Calculated properties

At the r2SCAN meta-GGA level, ThO2 [Pnma] shows a calculated bandgap of 4.02 eV. In experiments on ThO2 (Fm-3m), the band gap is 5.75 eV.
At the r2SCAN meta-GGA level, NiAuSn8 [C222] (+2% biaxial strain in the (001) plane) shows a calculated bandgap of 0.00 eV.